First-principles data

## Rb2PtAs2 [Cmcm]
hybrid DFT (HSE06) results
E_form: -0.34 eV/atom

## NaMn3Te4 [R-3m, rhombohedral]
DFT (r2SCAN) results
E_form: -0.64 eV/atom

## CuTa3O8 [Amm2, orthorhombic], non-spin-polarized
DFT-PBE results
E_form: -2.42 eV/atom

## Nb2Ni3Si [P63/mmc, hexagonal]
DFT-PBE results
E_form: -0.47 eV/atom

## Bi3Ga2Te3Br9 [Cm, monoclinic]
r2SCAN+D4 results
E_form: -0.71 eV/atom

## Na2RuIrO6 [P21/c, monoclinic]
r2SCAN+rVV10 results
E_form: -1.29 eV/atom

## LiEuAlF6 [F-43m]
DFT (r2SCAN) results
E_form: -3.79 eV/atom

## Bi2AlCrO6 [P21/c, monoclinic]
r2SCAN+U results
E_form: -2.09 eV/atom

## Chevrel MgMo6S8
DFT-PBE results
E_form: -0.77 eV/atom

## CoScF6 [C2]
r2SCAN+U results
E_form: -3.19 eV/atom

## Cs2Zn3GeSb4 [C222, orthorhombic]
DFT (r2SCAN) results
E_form: -0.30 eV/atom

## Li5PdSb2 [Pn-3m, cubic]
DFT (r2SCAN) results
E_form: -0.67 eV/atom

## ErRh2Si [Cmcm]
DFT-PBE results
E_form: -1.02 eV/atom

## NdAgSb2 [P4/nmm, tetragonal]
r2SCAN+rVV10 results
E_form: -0.80 eV/atom

## CaWO4 [Cmcm]
DFT (r2SCAN) results
E_form: -2.80 eV/atom
experimental value: CaWO4 (I41/a): formation enthalpy = -1645.2 kJ/mol (single crystal, 298 K)

## LaAcH2Cl4 [Pm]
hybrid DFT (HSE06) results
E_form: -2.02 eV/atom

## RbBaBr3 [Pnma]
DFT (r2SCAN) results
E_form: -2.32 eV/atom

## HfAs2O6F2 [P-3, trigonal]
r2SCAN+rVV10 results
E_form: -2.25 eV/atom

## CoSi(PO4)2 [C2]
DFT (r2SCAN) results
E_form: -2.31 eV/atom

## SrZnOF2 [Cmcm, orthorhombic]
r2SCAN+rVV10 results
E_form: -3.01 eV/atom

## Cs3Bi2Cl9 [R3m]
r2SCAN+rVV10 results
E_form: -1.79 eV/atom

## Ca2VO4 [Cmce, orthorhombic]
r2SCAN+U results
E_form: -3.03 eV/atom

## Mo6Mn6P7 [P-6, hexagonal]
DFT (r2SCAN) results
E_form: -0.56 eV/atom

## Ra2P2PoS5 [P-1]
r2SCAN+D4 results
E_form: -1.22 eV/atom

## Ba4Bi2I [I-42d]
DFT (r2SCAN) results
E_form: -1.30 eV/atom

## LiYSn [F-43m, cubic]
DFT (r2SCAN) results
E_form: -0.57 eV/atom

## YTiSi [P4/nmm, tetragonal]
DFT (r2SCAN) results
E_form: -0.74 eV/atom

## Tl2Cd2Te3 [I-4m2]
DFT (r2SCAN) results
E_form: -0.44 eV/atom

## PtS2 [C2/m]
r2SCAN+D4 results
E_form: -0.34 eV/atom
experimental value: PtS2 (P-3m1): formation enthalpy = -26.64 kcal/mol (298 K)

## Sr2Mn5As4F2 [P-4m2, tetragonal]
DFT (r2SCAN) results
E_form: -1.53 eV/atom

## LiFeSi2O6 pyroxene [C2/c, monoclinic]
r2SCAN+U results
E_form: -2.68 eV/atom

## CsNbCl6 [R-3, rhombohedral]
DFT-PBE results
E_form: -1.56 eV/atom